Q: What does r2SCAN + SOC give for hole carriers in hexagonal Sr2(NO3)(OH)3 [P-62m] (remark: The holes are so heavy that they may hop rather than move in bands, which the calculation assumes)?
A: The Seebeck coefficient α for a doping density of 1e+18/cm³ at 900 K is 890 μV/K, the Seebeck coefficient α for a doping density of 1e+19/cm³ at 900 K is 691 μV/K, the Seebeck coefficient α for a doping density of 1e+20/cm³ at 900 K is 493 μV/K and the Seebeck coefficient α for a doping density of 1e+21/cm³ at 900 K is 295 μV/K.

Task: estimate the PBEsol+U result for monoclinic BaCoF4 [Cc].
Answer: maximum e33 over all directions 0.70 C m⁻², magnitude of the hydrostatic piezoelectric coefficient dh 4.1 pC/N, max. longitudinal piezo voltage constant g 138 mV m/N, max. e31,f (clamped film) 1.48 C m⁻² and maximum harvesting FOM (e31,f)²/(ε_0ε_r) 13.3 GPa

Q: What does PBEsol + SOC give for Hf2V3Ni [R-3m]?
A: The phonon cutoff energy is 39 meV.

Task: estimate the r2SCAN+U result for tetragonal chromium niobate [I41md] (at 300 K).
Answer: lattice thermal conductivity 9.6 W/m-K, κ_lat without phonon-isotope scattering 9.6 W/m-K, lattice thermal conductivity κL for 100 nm grains 6.4 W/m-K, thermal diffusivity α (lattice only) 3.4 mm²/s, isochoric heat capacity Cv 2.80 MJ/(m³ K) and heat-capacity-weighted relative anharmonic linewidth (% of phonon frequency) 2.1

Task: estimate the HSE result for monoclinic RbNdW2O8 [C2/c].
Answer: high-frequency dielectric constant ε∞ 3.83, refr. index 1.96, birefringence 0.041, normal-incidence reflectivity from ε∞ 0.105 and clamped-ion polarisability 19.5 Å³ per formula unit

Task: estimate the r²SCAN result for monoclinic Ca3Hf2ZrN6 [C2/m] (at 300 K).
Answer: lattice thermal conductivity 9.5 W/m-K, κ_lat without phonon-isotope scattering 9.6 W/m-K, lattice thermal conductivity κL for 100 nm grains 6.0 W/m-K, thermal diffusivity α (lattice only) 3.8 mm²/s, isochoric heat capacity Cv 2.51 MJ/(m³ K) and heat-capacity-weighted relative anharmonic linewidth (% of phonon frequency) 2.2

Task: estimate the r²SCAN result for SrPbCdO2Br2 [Cm] (at 300 K).
Answer: median heat-carrier MFP 11 nm, median speed of heat-carrying phonons 1.6 km s⁻¹ and median lifetime of heat-carrying phonons 7.0 ps

Task: estimate the r²SCAN result for monoclinic Ti6C5 [C2/m] (remark: without LO-TO splitting).
Answer: top zone-centre optical mode 725 cm⁻¹

Task: estimate the r²SCAN result for tetragonal Nb2FeNiSn2 [I-42d].
Answer: strongest infrared line wavenumber 257 cm⁻¹, highest infrared intensity among the vibrational modes 1522 km/mol, total infrared absorption intensity 5283 km/mol and maximum polar-mode LO frequency ωLO 323 cm⁻¹

Task: estimate the r²SCAN result for MgSnN2 [Pna21] (at 600 K).
Answer: lattice thermal conductivity along the a axis within a single 100 nm grain 8.1 W/m-K, κL along b in a single 100 nm grain 7.9 W/m-K and phonon thermal conductivity in the c direction inside one 100 nm grain 10 W/m-K

Q: What does HSE give for Mg5CdS6 [C2/m]?
A: The high-frequency dielectric constant ε∞ is 5.30, the refr. index is 2.30, the birefringence is 0.003, the normal-incidence reflectivity from ε∞ is 0.155 and the clamped-ion polarisability is 30.6 Å³ per formula unit.

Q: What does r2SCAN+rVV10 give for cubic Ba4SiAs4 [P-43n] (at 300 K)?
A: The lattice thermal conductivity is 1.4 W/m-K, the κ_lat without phonon-isotope scattering is 1.4 W/m-K, the lattice thermal conductivity κL for 100 nm grains is 0.93 W/m-K, the thermal diffusivity α (lattice only) is 1.2 mm²/s, the isochoric heat capacity Cv is 1.21 MJ/(m³ K) and the heat-capacity-weighted relative anharmonic linewidth (% of phonon frequency) is 2.0.

Task: estimate the r2SCAN + SOC result for hexagonal CsMo3Se3 [P63/m] (remark: The undoped crystal's own electrons and holes change the coefficient by 10 μV/K or more up to 10²⁰ per cm³ at 300 K, up to 10²⁰ at 600 K and up to 10²⁰ at 900 K, and the second set's often at heavier doping and lower temperature too. Those values, of which some even have their sign reversed, hang on the gap, and on giving electrons and holes the same relaxation time. r2SCAN usually makes a gap too narrow. HSE06 gives these bands a gap of 0.02 eV).
Answer: thermopower of the undoped material at 300 K assuming DOS-proportional scattering -4 μV/K, thermopower of the undoped material at 600 K assuming DOS-proportional scattering -1 μV/K and thermopower of the undoped material at 900 K assuming DOS-proportional scattering 2 μV/K

Task: estimate the r²SCAN result for Pb5ZrTi4O15 [Cmm2].
Answer: max. EO coefficient rij 19.5 pm/V, maximum n³r 278 pm/V and highest n³r normalized by the relative permittivity in the field direction 6.73 pm/V

Task: estimate the r²SCAN result for cubic Co2PtS4 [Fd-3m] (at 300 K).
Answer: phonon frequency below which 50% of the heat is carried 53 cm⁻¹ and phonon frequency below which 90% of the heat is carried 192 cm⁻¹

Task: estimate the HSE06 + SOC result for conduction-band electrons in ε-silver vanadium oxide.
Answer: Seebeck coefficient α for a doping density of 1e+18/cm³ at 600 K -691 μV/K, Seebeck coefficient α for a doping density of 1e+19/cm³ at 600 K -493 μV/K, Seebeck coefficient α for a doping density of 1e+20/cm³ at 600 K -294 μV/K and Seebeck coefficient α for a doping density of 1e+21/cm³ at 600 K -97 μV/K

Task: estimate the HSE06 + SOC result for conduction-band electrons in orthorhombic InGaS3 [Cmc21].
Answer: peak τ-scaled power factor σS²/τ at 300 K under the constraint abs(S) ≥ 100 μV K⁻¹ 1.9 ×10¹⁰ W/(m K² s) and peak τ-scaled power factor σS²/τ at 600 K under the constraint abs(S) ≥ 100 μV K⁻¹ 5.0 ×10¹⁰ W/(m K² s)

Q: What does r2SCAN+rVV10 give for stannite Cu2CdSnTe4?
A: The Cu-projected mean phonon frequency is 123 cm⁻¹, the Cd-projected mean phonon frequency is 95 cm⁻¹, the Sn-projected mean phonon frequency is 129 cm⁻¹ and the Te-projected mean phonon frequency is 113 cm⁻¹.

Q: What does r²SCAN give for barium chlorovanadate apatite?
A: The root-mean-square displacement of Ba along one axis at 298 K is 0.096 Å, the root-mean-square displacement of V along one axis at 298 K is 0.083 Å, the root-mean-square displacement of O along one axis at 298 K is 0.119 Å and the root-mean-square displacement of Cl along one axis at 298 K is 0.121 Å.

In experiments on WO3 (P21/c), the electronic permittivity is 5 (300 K), the refractive index is 2.5 (single crystal, 298 K, mean of principal indices, modified Chaulnes method) and the size of the birefringence is 0.42 (single crystal, 298 K, maximum birefringence, modified Chaulnes method).
Task: estimate the r²SCAN result for monoclinic tungsten(VI) oxide [P21/c].
Answer: high-frequency dielectric constant ε∞ 5.32, lattice contribution to the permittivity ε_latt 81.4, refr. index 2.31, birefringence 0.318, normal-incidence reflectivity from ε∞ 0.156 and clamped-ion polarisability 7.56 Å³ per formula unit

Q: What does r2SCAN + SOC give for orthorhombic YCuSnSe2S [Cmcm]?
A: The thermopower of the undoped material at 900 K assuming DOS-proportional scattering is -111 μV/K.

Q: What does HSE06 + SOC give for conduction-band electrons in hawleyite (cadmium sulphide)?
A: The Seebeck coefficient α for a doping density of 1e+18/cm³ at 300 K is -269 μV/K, the Seebeck coefficient α for a doping density of 1e+19/cm³ at 300 K is -104 μV/K and the Seebeck coefficient α for a doping density of 1e+20/cm³ at 300 K is -27 μV/K.

Task: estimate the r2SCAN + SOC result for BaS3 [P21212] (remark: The undoped crystal's own electrons and holes change the coefficient by 10 μV/K or more up to 10¹⁸ per cm³ at 900 K, and the second set's often at heavier doping and lower temperature too. Those values hang on the gap, and on giving electrons and holes the same relaxation time. r2SCAN usually makes a gap too narrow. HSE06 gives these bands a gap of 1.98 eV).
Answer: undoped electrical conductivity over relaxation time at 900 K 0.0053 ×10¹⁸ per Ω m s

Q: What does r²SCAN give for hexagonal Sc5Ge3 [P63/mcm]?
A: The phonon cutoff energy is 38 meV.

Task: estimate the r2SCAN+U result for trigonal FeGaRuO6 [P-31c].
Answer: average phonon frequency 370 cm⁻¹, Debye temperature ΘD based on the mean phonon frequency ⟨ω⟩ 709 K, max. phononic bandgap width 33 cm⁻¹, E_ZPE 68.7 meV per atom and cv at 298 K 0.526 J g⁻¹ K⁻¹

Q: What does r²SCAN give for triclinic La2GeO4(CO3) [P-1]?
A: The high-frequency dielectric constant ε∞ is 3.57, the lattice contribution to the permittivity ε_latt is 10.6, the refr. index is 1.89, the birefringence is 0.087, the normal-incidence reflectivity from ε∞ is 0.095 and the clamped-ion polarisability is 16.2 Å³ per formula unit.

Task: estimate the r²SCAN result for the Al(2p) photoemission peak of cubic Au4Al [P213] (reference: aluminium, in space group 225).
Answer: Fermi-referenced EB 73.35 eV, ΔBE 0.65 eV, initial-state shift 0.45 eV and final-state screening contribution to the chemical shift 0.21 eV

Task: estimate the r2SCAN + SOC result for holes in Cu2ZrSe2S [C2/m] (remark: The undoped crystal's own electrons and holes change the coefficient by 10 μV/K or more up to 10¹⁸ per cm³ at 600 K and up to 10¹⁹ at 900 K, and the second set's often at heavier doping and lower temperature too. Those values, of which some even have their sign reversed, hang on the gap, and on giving electrons and holes the same relaxation time. r2SCAN usually makes a gap too narrow. HSE06 gives these bands a gap of 1.15 eV).
Answer: peak τ-scaled power factor σS²/τ at 300 K under the constraint abs(S) ≥ 100 μV K⁻¹ 7.3 ×10¹⁰ W/(m K² s)

Task: estimate the HSE06 + SOC result for hole carriers in triclinic mercury(II) tellurite [P-1].
Answer: peak τ-scaled power factor σS²/τ at 300 K 8.4 ×10¹⁰ W/(m K² s), peak τ-scaled power factor σS²/τ at 600 K 17 ×10¹⁰ W/(m K² s) and peak τ-scaled power factor σS²/τ at 900 K 22 ×10¹⁰ W/(m K² s)

Q: What does r2SCAN+U give for monoclinic Mg2Mn(PO4)2 [P21/c] (at 600 K)?
A: The phonon frequency below which 50% of the heat is carried is 70 cm⁻¹ and the phonon frequency below which 90% of the heat is carried is 206 cm⁻¹.

Q: What does r²SCAN give for tetragonal ZrIn2 [I41/amd] (remark: without LO-TO splitting)?
A: The top zone-centre optical mode is 197 cm⁻¹.

Q: What does r2SCAN+rVV10 give for monoclinic AuPS2 [Pm] (at 600 K)?
A: The median speed of heat-carrying phonons along the highest-κ direction is 4.0 km s⁻¹ and the median relaxation time of heat-carrying phonons along the highest-κ direction is 1.8 ps.